Cu2PS4 (No. 121), +2.4% (001) biaxial strain; r2SCAN; lowest optical phonon at the zone centre (negative if imaginary): 85.22 cm⁻¹
SrCuSn (P63/mmc), on the lattice of SrCuGe; HSE06; lowest optical phonon at the zone centre (negative if imaginary): 17.56 cm⁻¹
ScZnAlO4 (R3m); MACE-MPA-0 (machine-learned potential); lowest optical phonon at the zone centre (negative if imaginary): 104.4 cm⁻¹
AlZnAsS (No. 160), +1% (10-10) biaxial strain; r2SCAN; lowest optical phonon at the zone centre (negative if imaginary): 75.22 cm⁻¹; mean electronic relative permittivity: 6.777; long-wavelength refractive index (mean over directions): 2.603
titanium tritelluride (TiTe3) (No. 11); LDA; lowest optical phonon at the zone centre (negative if imaginary): 33.95 cm⁻¹
WSSe (No. 187), +1.2% shear deformation between [1-100] and [0001]; r2SCAN+D3(BJ); lowest optical phonon at the zone centre (negative if imaginary): 23.85 cm⁻¹
AlNiRuHf (No. 216); HSE06; lowest optical phonon at the zone centre (negative if imaginary): 182.9 cm⁻¹
CoNiP (P4/nmm); SevenNet-0 (machine-learned potential); lowest optical phonon at the zone centre (negative if imaginary): 60.97 cm⁻¹
FeZr3O (No. 221), at the lattice parameters of Zr3TiO; PET-OMat-S (machine-learned potential); lowest optical phonon at the zone centre (negative if imaginary): 128.9 cm⁻¹
SrTiF5 (C2/c); PBEsol; lowest optical phonon at the zone centre (negative if imaginary): 43.82 cm⁻¹
PbPt2Zr2Si (No. 160); PBEsol; lowest optical phonon at the zone centre (negative if imaginary): 75.46 cm⁻¹
molybdenum monoarsenide (MoAs) (No. 129), at the lattice parameters of MoSi; HSE06; lowest optical phonon at the zone centre (negative if imaginary): 170.6 cm⁻¹